## In9Sn7OTe15 (space group R3m)
r²SCAN+rVV10 results
G: 14 GPa
modulus of elasticity: 37 GPa

## Fe3Si (space group Pm-3m), (100) surface
r2SCAN results
surface formation energy: 2.37 J m⁻²

## F$_{48}$KNbPd$_{7}$Zn$_{7}$ (space group No. 1)
PBEsol results
formation enthalpy: -1.84 eV per atom

## cubic K$_{2}$O$_{3}$Sn$_{2}$
G0W0@r²SCAN, before the exciton results
calculated QP gap E$_{g}$ (G₀W₀, no e–h interaction): 2.61 eV